With r2SCAN+rVV10, we obtain for a free-standing (100) slab of monoclinic (P21/c) HfO2 with 8 cation layers (clean surface) (remark: not checked against measurements) an average metal–oxygen bond distance for surface O bonded to 2 cations of 1.97 angstrom, an average net atomic charge (Bader) of surface oxygen with 2 cation neighbors of -1.21 e, an average metal–oxygen bond distance for surface O bonded to 4 cations of 2.23 angstrom and an average net atomic charge (Bader) of surface oxygen with 4 cation neighbors of -1.38 e. With r2SCAN+rVV10, we obtain for an isolated slab with 8 metal-atom layers built from bulk ferroelectric Pca21 Hf0.5Zr0.5O2 in the (110) orientation ([001] polar axis, layer-by-layer Hf/Zr ordering, biaxial strain ε = -1.5%, adsorbate-free) (remark: not checked against measurements) an average metal–oxygen bond distance for surface O bonded to 2 cations of 2.01 angstrom, an average net atomic charge (Bader) of surface oxygen with 2 cation neighbors of -1.26 e, an average metal–oxygen bond distance for surface O bonded to 3 cations of 2.09 angstrom and an average net atomic charge (Bader) of surface oxygen with 3 cation neighbors of -1.31 e. Calculations on a free-standing (100) film of 6 cation layers cut from polar orthorhombic (Pca21) ZrO2 (polar axis c, at +3% biaxial strain, bare) with r2SCAN+rVV10 (remark: not checked against measurements; it may have no barrier to the lower form; only metastable) yield an avg. O bond length (O CN = 2, higher-E_vac side) of 2.04 angstrom, an average net Bader charge of O with 2 cation neighbors at the face with the higher E_vac of -1.28 e, an avg. O bond length (O CN = 3, higher-E_vac side) of 2.10 angstrom and an average net Bader charge of O with 3 cation neighbors at the face with the higher E_vac of -1.33 e.